Calculated properties

r2SCAN predicts that Zn3Au4Sc [P4/mmm] has a DOS near EF (about ±0.4 eV) of 0.342 states/eV per atom.

HSE06 predicts that a neutral Na vacancy (V(Na)) in BiFe2NaO6 [R3] (40-site supercell) has a theoretical energy separation between the highest filled and lowest empty states of 0.000 eV, a total spin magnetic moment of the cell of 31 μ_B and a maximum site-projected spin moment of 3.813 μ_B.

r2SCAN predicts that the CuAu5 (10-10) surface [P-62m] (film thickness 4.2 Å) has a DOS near EF (about ±0.2 eV) of 0.230 states/eV per atom.

r2SCAN predicts that SnGaAg2Sr [Imm2] has a DOS near EF (about ±0.2 eV) of 0.446 states/eV per atom.

SevenNet-0 (machine-learned potential) predicts that the neutral Ti self-interstitial (Ti(i)) in TiNaCs2F6 [Fm-3m] (pure-element reservoirs, 30-atom supercell) has a defect formation energy of 4.10 eV.

PBEsol gives the AlGa2As3 (1 0 0) surface [C2] (film thickness 6.0 Å) a theoretical minimum direct energy gap of 0.193 eV.

rVV10 gives Cl substituting for Se (site 4 of 4) in Ta2CrSe4Te2 [P3m1] (6.25% Cl) (remark: doubtful: the cells may be in different spin or electronic states, so their differences needn't come from the stated change) a total spin magnetic moment of the cell of 0.277 μ_B.

r2SCAN gives Mn substituting for Ta (Mn(Ta)) in AlNb2Ta [P4/mmm] (1 of 8 replaced) a DOS near EF (about ±0.4 eV) of 0.690 states/eV per atom.

HSE06 predicts that Al10Ni3CoTi2 [Amm2] has a theoretical bandgap of 0.00 eV.

r2SCAN predicts that AuCaAs [P6_3mc] (remark: doubtful) has a bulk elastic modulus of 69 GPa.

r2SCAN+rVV10 gives Sn3Zn4AuSr2 [C222] a DOS near EF (about ±0.4 eV) of 0.298 states/eV per atom.

vdW-DF2 predicts that the (100) surface of Bi2O2Se [C2/c] (16.5 Å film) has a theoretical bandgap of 1.52 eV.

PET-OMat-S (machine-learned potential) gives Cu2AgAu2Pd2 [C2/m] (remark: without LO-TO splitting) an ω_max(Γ) of 179 cm^-1.

HISS predicts that the α-AuTi (1 0 0) surface (film thickness 9.9 Å) has a DOS near EF (about ±0.2 eV) of 0.433 states/eV per atom.

r2SCAN+D3(BJ)-ATM predicts that a neutral Br vacancy (V(Br)) (site 2 of 2) in Cs4HClBr2 [P2/m] (pure-element reservoirs, 32-atom supercell) has a defect formation energy of 4.55 eV.

LDA predicts that a neutral Se-on-Sn antisite (Se(Sn)) in SnCuAg2Se4 [I-42m] (pure-element reservoirs, 32-atom supercell) (remark: doubtful: it includes the strain energy of another functional's geometry) has a defect formation energy of 1.99 eV.

r2SCAN gives AuSr2N [P2_1/m] a Voigt–Reuss–Hill shear modulus of 24.76 GPa, a Hill Young's modulus EH of 63.98 GPa, a Poisson's ratio νH in the Hill approximation of 0.292, a longitudinal wave speed cL in a polycrystal of 3.517 km/s, a polycrystalline transverse sound velocity of 1.906 km/s and a Debye temperature derived from elastic moduli of 221.0 K.

HSE12s gives the Sn4Ag3 (0 0 1) surface [C2/m] (film thickness 5.5 Å) a theoretical bandgap of 0.00 eV.

HSE06 gives Au4Pd3TiSc [Cm] a cell volume per atom of 16.4 Å³ per atom.

PBEsol+DMFT predicts that a neutral Tl interstitial in TlNiGaF6 [P312] (27-atom cell) has a largest screened d-shell local moment in the paramagnetic phase of 1.949 μ_B and a maximum equal-time d-shell moment of 1.963 μ_B.

TM gives GaAl3Pt4Ti4Li4 [I4mm] a DOS near EF (about ±0.4 eV) of 0.492 states/eV per atom.

MS1 gives the (101) surface of Sr3Ga2O6 [I4/mmm] (7.6 Å film) (remark: doubtful: it includes the strain energy of another functional's geometry) a specific surface energy of 0.78 J/m^2.

r2SCAN predicts that Ru substituting for Si in ε-FeSi [P213] (1 in 16) (remark: doubtful: the cells may be in different spin or electronic states, so their differences needn't come from the stated change) has a substitution energy of 1.78 eV.

r2SCAN gives the MnTiO4 (1 0 0) surface [I-4m2] (film thickness 5.6 Å) a maximum site-projected spin moment of 2.825 μ_B.

MACE-MPA-0 (machine-learned potential) gives Y3NiTe [P21/m] a cell volume per atom of 26.2 Å³ per atom.

HSE06 predicts that the TaSrF7 (0 1 0) surface [P2_1/m] (film thickness 7.2 Å) has a theoretical minimum direct energy gap of 8.091 eV.

PBEsol+D3 predicts that a (001) film of LiCaAs (about 8 Å thick, with Sr for the outermost Ca) has an IP of 2.16 eV.

PBEsol+DMFT gives a neutral Y vacancy (V(Y)) in CoYBN [P4/nmm] (32-site supercell) a largest screened d-shell local moment in the paramagnetic phase of 0.227 μ_B and a maximum equal-time d-shell moment of 1.437 μ_B.

TM gives a neutral Bi-on-Rh antisite in Ti4RhBi2 [C2/c] (28-atom cell) a DOS near EF (about ±0.4 eV) of 1.100 states/eV per atom.

HSE06 predicts that the (0 0 1) surface plane of weissbergite (TlSbS2) (film thickness 11.2 Å) has an IP of 5.57 eV.

DD-r2SCANH predicts that CdMgRb2F6 [P4/mmm] has a theoretical largest gap near EF of 10.06 eV and a theoretical energy separation between the highest filled and lowest empty states of 10.06 eV.

rev-vdW-DF2 gives W6Si3C2N [P2] (remark: doubtful: it includes the strain energy of another functional's geometry) a ΔE_mix vs. Pmm2 W2SiN and Pmm2 W2SiC of -10.36 meV atom⁻¹.